Simulation summary

otherwise clean Si0.5Ge0.5(001)-2×1, strained to the lattice of Si (−2.0%), reaction Ge2H5* → GeH2* + GeH3* (decomposition of an adsorbed fragment; the group's GeH3 moves to a surface Si atom that is three or more bonds from its site, and its Ge atom bonds to a surface Ge atom that is two bonds from its site) at the two atoms of one dimer (Si-Ge2H5 and Si-H), 2.36 nm² cell | rev-vdW-DF2//r²SCAN+rVV10 (remark: r2SCAN+rVV10 missed its lab check on barriers; a bare dimer is flat rather than buckled in some state; a state with two lone dangling bonds may have a lower, spin-polarized form; one random arrangement of the alloy; other bonds change too; the forward barrier counts from a state in which a bond has already changed; the surface rearranged as it relaxed) | reaction barrier referenced to the starting point of the path 1.37 eV | reverse reaction barrier measured from an intermediate 0.53 eV
HfO₂(1̄11) (monoclinic), bare slab with 0.8 HBr per nm² added, recoil ejection of HfBr from the surface, E_kick = 22.89 eV away from the surface along its normal, on HfBr as a whole incl. bridging ligands, single run, 6 Hf-O and 2 Br-Hf anchoring bonds, Hf 2.03 Å below the topmost atom, 1.31 nm² cell, 0 K, fragment tracked as kicked atoms with attached ligands, dissociated ones removed | r²SCAN molecular dynamics | magnetic moment within the departing fragment's atomic spheres at 116.8 fs 0.00 μ_B | magnetic moment within the departing fragment's atomic spheres at 142.3 fs 0.00 μ_B | magnetic moment within the departing fragment's atomic spheres at 169.3 fs 0.00 μ_B | magnetic moment within the departing fragment's atomic spheres at 200.8 fs 0.00 μ_B | magnetic moment within the departing fragment's atomic spheres at 233.8 fs 0.00 μ_B | magnetic moment within the departing fragment's atomic spheres at 269.8 fs 0.00 μ_B
AlH(CH₃)₂* → AlH(CH₃)* + CH₃* over RhAl(110) terminated by Al and Rh, CH₂CHCH₂ precoverage 3.0 nm⁻², lateral cell area: 1.01 nm² | optB88-vdW//rev-vdW-DF2 (remark: this method puts whole depositions too far uphill) | reaction energy with each species adsorbed separately 0.17 eV
In-Ga-O in the amorphous phase (In:Ga at. ratio 2:1), Ga atom (bonded to 5 O; 3.60 Å from the defect) at an O vacancy holding one H (charge +1; as H on metal; the missing O was bonded to 3 In and 1 Ga; nearest metals In at 2.2 Å, In at 2.2 Å, In at 2.2 Å, Ga at 2.3 Å and Ga at 4.0 Å) | r2SCAN (remark: such values missed their lab check; a learned potential made the glass) | C_Q(⁷¹Ga) 17.4 MHz | EFG tensor asymmetry 0.51
GaN (space group P6₃mc), substitutional Be on the Ga site at a perfect basal ⟨a⟩ screw dislocation, Burgers vector 1/3⟨11-20⟩, line along ⟨11-20⟩, core structure: shuffle set, in the middle of a six-membered ring, one defect per 12.7 Å of line | HSE06 on r²SCAN geometries (remark: the same calculation in r2SCAN missed its lab check in Si) | defect–dislocation interaction energy, attraction counted as positive, Fermi energy 0.16 eV above the valence band edge 1.54 eV | defect–dislocation interaction energy, attraction counted as positive, Fermi energy 2.98 eV above the valence band edge 0.78 eV
rhombohedral BaTiO₃ (space group R3m), Zr_Ba | DD-RSH-CAM (remark: not converged with the cell's size) | emission FWHM at 300 K for hole capture in charge state +1 0.76 eV
amorphous In-Ga-Zn oxide (In:Ga:Zn = 2:1:2), In atom (bonded to 5 O; 3.65 Å from the defect) at an O vacancy (charge +2; the missing O was bonded to 2 In, 1 Ga and 1 Zn; nearest metals Ga at 1.6 Å, Zn at 2.1 Å, In at 2.6 Å, In at 2.8 Å and Zn at 3.4 Å) | r2SCAN (remark: not checked against measurements; a learned potential made the glass; without the cell's charged background, about 0.2 eV higher per unit of positive charge; with the core hole its sign may differ) | In 1s binding energy shift in the initial-state approximation, relative to the In mean in the pristine film -0.02 eV | initial-state contribution to the In 1s binding energy shift, referenced to the same atom with no defect present 0.22 eV
a single O adatom on Rh(111) | r²SCAN+rVV10 (remark: not checked against measurements; the slab's magnetism may be an artefact) | adsorption energy relative to the free atom (negative = bound) -5.048 eV
oxygen in-diffusion at Ru(101̄0), O overlayer of areal density 10.1 nm⁻² (7 atoms per cell), most weakly held atom penetrating from its optimal site no more than 2.15 Å beneath the surface to its optimal site 2.15 to 4.3 Å beneath it, remainder left adsorbed | rev-vdW-DF2 (remark: not checked against measurements; the saddle leads to a state with another adatom moved) | zero-point-exclusive overall barrier height 2.03 eV | ZPE correction to the activation energy -0.03 eV | preexponential factor A at 300 °C 9.2e+12 s⁻¹
reconstructed a-SiO₂ surface with F, one impact of a neutral 15 eV Ar atom, incident along the normal, aimed at a point 0.1 Å from the highest atom, which is F, on a line that passes 0.10 Å from F 0.8 Å above the top and 1.02 Å from Si 0.4 Å below the top, slab at 0 K, depths below the host's highest atom, negative above it | r²SCAN molecular dynamics (remark: the total energy wasn't well conserved; one trajectory, not a mean; a learned potential made the glass) | potential energy gain after 1.3 fs 0.00 eV | potential energy gain after 8.9 fs 0.13 eV | potential energy gain after 16.7 fs 1.90 eV | potential energy gain after 24 fs 6.39 eV | potential energy gain after 28.1 fs 6.40 eV | potential energy gain after 69.5 fs 8.54 eV
reaction CCH₂CHCC* + O* → CCHCHCC* + OH* on the Ir(100) surface | optB88-vdW//rev-vdW-DF2 (remark: not checked against measurements) | reaction energy with each species adsorbed separately -0.10 eV
W(110) with 0.5 ML O in threefold hollows, (2×1), recoil ejection of WO from the surface, WO incl. shared ligands, outward surface-normal recoil of 10.74 eV (one trajectory), 10 W-W and 2 O-W surface bonds, W 1.20 Å below the top atom, 1.13 nm² cell, 0 K, fragment: kicked atoms plus attached ligands, detached ones removed | r²SCAN molecular dynamics | magnetic moment within the departing fragment's atomic spheres at 16.56 fs 0.00 μ_B | magnetic moment within the departing fragment's atomic spheres at 34.41 fs 0.00 μ_B | magnetic moment within the departing fragment's atomic spheres at 58.41 fs 2.30 μ_B | magnetic moment within the departing fragment's atomic spheres at 82.41 fs 3.38 μ_B | magnetic moment within the departing fragment's atomic spheres at 112.41 fs 3.24 μ_B | magnetic moment within the departing fragment's atomic spheres at 151.41 fs 4.22 μ_B
an O vacancy with added S near the interface of amorphous Al2O3 on amorphous InGa3Zn2O8, 0.3 Å into the amorphous InGa3Zn2O8 from interface 1 | HSE06 (remark: one site in one model; the passivant doesn't stay bonded at the defect; its depth differs with its charge; this method missed its lab check) | isotropic S-33 hyperfine coupling constant of the atom with the largest spin density, charge state +5 31.2 MHz
P diffusion along the Σ5 (310)[001] symmetric tilt grain boundary in bcc Mo | PBEsol (remark: the same calculation in r2SCAN missed its lab check) | E_segr vs the solute in its ground-state site in bulk Mo (<0 = bound) -1.46 eV
3C-SiC (space group F4̄3m), Au_C, defect charge +1, concentration 1e20 cm⁻³, carrier-phonon scattering not included | r²SCAN + T-matrix and Boltzmann transport (remark: this method missed its lab check on dopants that give free carriers; the defect's scattering is probably a little low; rough, as its electronic state depends on the k-points) | mean inverse phonon lifetime at 2 THz from defect-induced force-constant changes alone 0.20 ns⁻¹ | mean inverse phonon lifetime at 3 THz from defect-induced force-constant changes alone 1.3 ns⁻¹ | mean inverse phonon lifetime at 4 THz from defect-induced force-constant changes alone 6.0 ns⁻¹ | mean inverse phonon lifetime at 6 THz from defect-induced force-constant changes alone 130 ns⁻¹ | mean inverse phonon lifetime at 8 THz from defect-induced force-constant changes alone 170 ns⁻¹ | mean inverse phonon lifetime at 12 THz from defect-induced force-constant changes alone 130 ns⁻¹
outward hopping of F at the Si termination of PtSi(011), lattice axes b < a < c, F coverage 5.1 nm⁻² (4 atoms per cell), most weakly bound adatom moved from its most stable site up to 2.37 Å deep to its most stable surface site, other adatoms remaining on the surface | BEEF-vdW + harmonic transition-state theory on rescaled rev-vdW-DF2 geometries and vibrations (remark: not checked against measurements; the saddle leads to a state with a displaced host atom) | log₁₀(k/s⁻¹) at 200 °C -0.1 | log₁₀(k/s⁻¹) at 300 °C 2.1 | log₁₀(k/s⁻¹) at 400 °C 3.7
SiMe3F adsorbed on bare monoclinic ZrO2(-111), coverage 0.75 per nm², reacted: split into SiC3H9 (on O) and F (on Zr), 1 Si-F bond opened | HSE06-D3//r²SCAN+rVV10 (remark: not checked against measurements; other products may be lower) | reaction energy for chemisorption from the gas, with reaction at the surface (negative = exothermic) -2.17 eV
individual Na atom on the (0001) surface of Zn | transition-state theory on r²SCAN+rVV10 (remark: this method missed its lab check on barriers; a barrier under about 0.01 eV isn't resolved; only a scale, as the barrier is under 3 kT) | single-path hopping rate in the most favorable direction at 25 °C 1.1e+12 s⁻¹ | single-path hopping rate in the most favorable direction at 100 °C 1.2e+12 s⁻¹ | single-path hopping rate in the most favorable direction at 250 °C 1.2e+12 s⁻¹ | single-path hopping rate in the most favorable direction at 400 °C 1.2e+12 s⁻¹
dissociation of [Fe(NO₃)(H₂O)₅]⁺ into [Fe(NO₃)(OH)(H₂O)₄] and H⁺ in aqueous solution, ligand, in any protonation state: nitrate | ωB97M-V/SMD//B3LYP-D4 with no outer waters and a literature proton hydration energy (remark: this method missed its lab check; the method's mean absolute error on like measurements is 4.1 log units) | acid dissociation constant (pKa) at 25 °C 7.5 | standard reaction Gibbs energy at 25 °C 43.1 kJ mol⁻¹
Ir interstitial in a-La₂O₃, E_F = E_g/2 above the VBM | HSE06 on r²SCAN geometries (remark: not checked against measurements; a learned potential made the glass) | energetically favoured charge state 2 e
Ga-Zn-O in the amorphous phase (Ga:Zn at. ratio 5:1), Ga atom (bonded to 4 O; 2.53 Å from the defect) at interstitial H (charge +1; as a hydroxyl; nearest metals Ga at 2.5 Å, Ga at 2.6 Å, Ga at 2.6 Å, Ga at 2.7 Å and Ga at 3.3 Å) | HSE06 on r²SCAN geometries (remark: such values missed their lab check; a learned potential made the glass; includes a lasting rearrangement of the glass) | C_Q(⁷¹Ga) 30.4 MHz
C-type Y₂O₃, nearest-neighbor Oᵢ–Al_Y pair, charge +1, spin 1/2, on the Y site with 6 O at a mean 2.28 Å, about C1 symmetry, nucleus: O with 3 Y at 2.25 to 2.34 Å and 1 O at 2.52 Å, with the most spin | r²SCAN on HSE06 geometries (remark: this charge is never the stable one; in a test radical the isotropic part was over 25% off the all-electron value) | ¹⁷O Fermi contact term -79.8 MHz | uniaxial hyperfine constant b of the oxygen-17 nucleus (A∥ = a + 2b) -102 MHz
AlAs (space group F-43m), in shear on (110) along [001], other stresses relaxed | r2SCAN | E_strain at shear strain γ = 1.4% 0.8 meV per atom | E_strain at shear strain γ = 3.5% 5.1 meV per atom | E_strain at shear strain γ = 7% 20.5 meV per atom | E_strain at shear strain γ = 10.5% 46.3 meV per atom | E_strain at shear strain γ = 14% 82.7 meV per atom | E_strain at shear strain γ = 17.5% 130.0 meV per atom
amorphous Al2O3 with 7.2 OH per nm², etch step *Al + *OH + HI(g) → *Al-I + H2O(g) (HI turning OH into H2O), 1.11 nm² cell | rev-vdW-DF2//r²SCAN+rVV10 (remark: not checked against measurements; a higher saddle may lie on the way; a lower path may exist; one patch of a glass that a learned potential made; other bonds change too; the saddle covers only a later part of the step; the saddle covers only part of the step; the surface is metastable, as it has a lower form) | energy barrier of the back reaction from the adsorbed products 0.08 eV
β-Si₃N₄(101̄0) (NH₂: 4.5 nm⁻², NH: 4.5 nm⁻²), etch step (*N)2SiF2 + HF(g) → (*N)SiF3 + *NH (HF breaking the Si-N back bond, with a neighbouring group of the surface as the proton's relay; once the site has reacted with 1 HF), 1.32 nm² slab model | RPBE//r²SCAN+rVV10 (remark: not checked against measurements; other bonds change too) | reaction energy at the most favourable site found (product relative to separated reactants) -0.79 eV
Dy/Ta co-substituted anatase TiO₂ with 1 Dy and 1 Ta on the Ti sublattice per 16 f.u., lowest-energy configuration found, zero stress, space group P1, axes of the ideal anatase cell with a ≤ b | PBEsol on r²SCAN+rVV10 geometries (remark: this method missed its lab check) | optical dielectric constant along the a axis 6.40 | b-axis optical permittivity 6.43 | ε^∞_cc 5.87
Al(N(CH₃)₂)2(MeC(NMe)2)* dissociation to Al(N(CH₃)₂)(MeC(NMe)2)* + N(CH₃)₂* on Al/Ru-terminated RuAl(110), Me-amd: N,N'-dimethylacetamidinate | harmonic transition-state theory on r²SCAN+rVV10//rev-vdW-DF2 (remark: the same calculation in rev-vdW-DF2 missed its lab check on barriers; the slab's lower magnetic state isn't used) | log10 k_fwd (s⁻¹) at 200 °C 8.0 | log10 k_fwd (s⁻¹) at 300 °C 8.9 | log10 k_fwd (s⁻¹) at 400 °C 9.4 | log10 of the reverse rate constant in s⁻¹ at 300 °C, per site at unit coverages 4.0 | log10 of the reactive sticking probability at 300 °C 0.0
reaction Al(CH3CH(CH2)CH3)3* → Al(CH3CH(CH2)CH3)2* + CH3CH(CH2)CH3* on Al/Ni-terminated NiAl(110) precovered with 1.8 acac per nm², 1.64 nm² cell, acac: acetylacetonate | optB88-vdW//rev-vdW-DF2 (remark: the same calculation in rev-vdW-DF2 missed its lab check on clean surfaces' barriers) | E_TS − E_IS, with the adsorbed reactant as initial state 0.27 eV | transition-state energy relative to the gas-phase reactant -1.25 eV | coverage-induced shift of the transition-state energy from its clean-surface value, both relative to the gas phase -0.02 eV
gaseous Zr(OMe)4(OMe2), name: (dimethyl ether)tetramethoxozirconium | B2GP-PLYP-D3(BJ)//ωB97X-D3(BJ) (remark: not checked against measurements) | VIE 9.09 eV | adiabatic ionization potential 8.09 eV | adiabatic electron affinity (anion is a weakly bound complex of fragments) 1.00 eV | E(neutral) − E(anion) at the optimised anion geometry (weakly bound fragments) 2.70 eV
a-Si₂N₂O with 1.7 NH₂/nm², 3.4 OH/nm² and 3.4 NH/nm², I atom (bonded to Hf; accepting an H bond from N; one of 3 alike) of intact adsorbed HfI4, coverage = 0.85/nm2 | r²SCAN ΔSCF on r²SCAN+rVV10 geometries (remark: its lab check passed, but had no case like this; one small patch, and a learned potential made the glass; the surface is metastable, as it has a lower form; a bond of the surface opens) | I 3d5/2 binding energy (referenced to the vacuum level of the adsorbate-free surface, calibrated to one measured line) 623.78 eV
bixbyite In₂O₃, P_O, charge +2, spin 1/2, about C1 symmetry, nucleus: O with 4 In at 2.13 to 2.25 Å, 2.95 Å from the atom with the most spin | HSE06 (remark: this charge is never the stable one) | principal component of A(¹⁷O) with the smallest absolute value -5.48 MHz | intermediate-magnitude principal value of the ¹⁷O hyperfine tensor -5.76 MHz | oxygen-17 hyperfine interaction tensor eigenvalue farthest from zero -29.5 MHz | core-polarization contribution to the ¹⁷O isotropic hyperfine coupling constant 6.50 MHz
Ti in place of one Si atom in the top plane of the Si/Ti-terminated TiSi(210) surface, axes b < c < a | r²SCAN+rVV10 on rescaled rev-vdW-DF2 geometries (remark: the same calculation in rev-vdW-DF2 missed its lab check on pure metals) | formation energy of substitutional Ti on the Si site (referenced to the elemental solids) 2.80 eV | segregation energy ΔE_seg referenced to a like site 5.0 Å beneath the surface (negative values favour this site) -0.06 eV